Computed values

Formula  Case  Theory  Remark  Shortest bond from adsorbate F to surface Mo [angstrom]
HF on the bare molybdenum (110) surface  adsorbed without dissociation, 0.89/nm²  rev-vdW-DF2  at best metastable, as a reacted form is lower in r2SCAN+rVV10  2.45